Simulation summary

Within DFT (r2SCAN), MnNi (space group Pnma, no. 62) is found to have a magnetization μ_0M (r2SCAN) of 0.00 T. Within DFT (r2SCAN), Ba3HgGa2Al3 (space group P-62m, no. 189) is found to have a calculated band gap E_g of 0.00 eV.